Simulation summary

## fcc Pt, biaxially strained by +1.5% in the (001) plane
r2SCAN results
density of states within about 0.2 eV of the Fermi level: 1.737 states/eV per atom
mean Fermi velocity: 4.265 10⁵ m/s
Drude plasma energy (mean over directions): 8.813 eV
Drude plasma energy (in the basal plane): 8.799 eV
Drude plasma energy (along c): 8.841 eV
resistivity times mean free path, ρλ (mean over directions): 3.691 10⁻¹⁶ Ω m²
measured: unstrained Pt (Fm-3m): plasma energy = 5.1 eV, plasma energy = 6.6 eV (300 K, infrared Drude fit)

## cubic TaTi2W [Fm-3m, #225]
PBEsol results
density of states within about 0.2 eV of the Fermi level: 1.770 states/eV per atom
mean Fermi velocity: 4.033 10⁵ m/s
shear modulus (Hill average): 36.99 GPa
Young's modulus (Hill average): 103.9 GPa
elastic constant C11: 219.3 GPa
elastic constant C12: 160.8 GPa

## tetragonal Au4Sc [I4/m, #87]
PBEsol results
density of states within about 0.2 eV of the Fermi level: 0.275 states/eV per atom
shear modulus (Hill average): 50.50 GPa
Young's modulus (Hill average): 136.8 GPa
elastic constant C11: 202.8 GPa
elastic constant C12: 130.8 GPa
elastic constant C13: 136.1 GPa

## InP3 [R-3m]
PBEsol results
density of states within about 0.2 eV of the Fermi level: 0.126 states/eV per atom

## A7 Sb, P = 1 GPa
PBEsol+SOC results
remark: doubtful
density of states within about 0.2 eV of the Fermi level: 0.092 states/eV per atom

## tetragonal Ni2Si2Zr [I4/mmm, #139]
r2SCAN results
density of states within about 0.2 eV of the Fermi level: 0.544 states/eV per atom

## L21 AlPd2Sc, at the lattice parameters of ScPd2Ga
rev-vdW-DF2 results
density of states within about 0.2 eV of the Fermi level: 0.485 states/eV per atom
mean Fermi velocity: 6.317 10⁵ m/s

## hexagonal close-packed Re
LDA results
remark: doubtful
density of states within about 0.2 eV of the Fermi level: 0.836 states/eV per atom

## Heusler Au2InY
WC results
density of states within about 0.2 eV of the Fermi level: 0.413 states/eV per atom
mean Fermi velocity: 8.379 10⁵ m/s

## hexagonal AsNb2Si [P6_3/mmc, #194]
rSCAN results
density of states within about 0.2 eV of the Fermi level: 0.384 states/eV per atom

## hexagonal AuGeSc [P6_3mc, #186], biaxially strained by -1.5% in the (0001) plane
r2SCAN results
remark: doubtful
density of states within about 0.2 eV of the Fermi level: 0.135 states/eV per atom

## tetragonal CN2Nb2Zr [I4/mmm, #139]
LDA results
density of states within about 0.2 eV of the Fermi level: 0.390 states/eV per atom

## tetragonal AlN2Ti [I-42d, #122], at the lattice parameters of GaAlN2
LDA results
density of states within about 0.2 eV of the Fermi level: 0.554 states/eV per atom

## trigonal CHfN2Nb2 [P-3m1, #164]
PBEsol results
density of states within about 0.2 eV of the Fermi level: 0.378 states/eV per atom
shear modulus (Hill average): 174.9 GPa
Young's modulus (Hill average): 438.8 GPa
elastic constant C11: 516.8 GPa
elastic constant C12: 152.5 GPa
elastic constant C13: 217.1 GPa

## Ta2RhAl5 [P4/mmm], on the lattice of W2RhAl5
r2SCAN results
density of states within about 0.2 eV of the Fermi level: 0.497 states/eV per atom

## tetragonal TaVW2 [P4/mmm, #123]
PBE results
density of states within about 0.2 eV of the Fermi level: 0.812 states/eV per atom
mean Fermi velocity: 5.518 10⁵ m/s